First-principles data

Compound; System; Theory; Remark; Ionization energy [eV]
tin(II) selenide; atomically thin sheet, isotropic in-plane strain of +2%; HSE06@PBE; -; 4.90
ScInTe3; sheet; HSE06; doubtful; 4.64
cupric fluoride; atomically thin sheet, isotropic in-plane strain of +2.4%; r²SCAN; -; 8.05
LaYGeI2; sheet; PBE; doubtful; 4.84
I4NbS2Se2Ta; atomically thin sheet, in-plane uniaxial ε = +3%, ⊥ shortest lattice translation; HSE06@PBE; -; 5.41
SnSSe; sheet, +0.8% biaxial strain in its plane; HSE06; doubtful; 6.92
germanium monosulfide; atomically thin sheet, isotropic in-plane strain of +1%; HSE06@PBE; -; 4.99
indium monoselenide; atomically thin sheet, isotropic in-plane strain of +1%; vdW-DF-cx; -; 6.07
lead(II) selenide; atomically thin sheet; r²SCAN; -; 4.63
ordered W0.5Mo0.5Te2; atomically thin sheet; PBE; -; 4.79
NaSbSeTe; atomically thin sheet; r²SCAN+D3(BJ); -; 4.65
AsClTe; atomically thin sheet; rSCAN; -; 6.11
Cl3I3PbTi; atomically thin sheet, isotropic in-plane strain of +0.8%; PW91; doubtful; 6.14
antimony tritelluride; atomically thin sheet; LDA; -; 5.14
HfPtS2Se2; atomically thin sheet, isotropic in-plane strain of +3.2%; SCAN; doubtful; 6.22
ordered HfTe1.5S1.5; atomically thin sheet, isotropic in-plane strain of +3%; r²SCAN; doubtful; 4.85
tin(IV) selenide; atomically thin sheet, isotropic in-plane strain of +1%; PBEsol+D3(BJ); -; 6.18
bismuth trichloride; atomically thin sheet, +1.6% in-plane uniaxial strain perpendicular to the shortest lattice vector, other dimensions fixed; HSE06; -; 8.54
BaCSSi; atomically thin sheet, in the PbSiCS lattice; WC; doubtful; 4.71
GeSb2Se4; atomically thin sheet; RPBE; doubtful; 4.71
Ga2Sb4Te9; sheet; PBEsol; -; 4.69
BiCl4Li; atomically thin sheet, isotropic in-plane strain of +0.75%; HSE06@PBE; -; 8.22
ZrSe2; sheet; HSEsol; -; 6.17
HfSeTe; atomically thin sheet; PBE; -; 4.83